Computed values

[DFT-HSE06] Ir₂CuAl₆ intermetallic [No. 164]: computed energy gap = 0.0 eV
[DFT-r2SCAN] GaGeBi [No. 166]: computed energy gap = 0.0 eV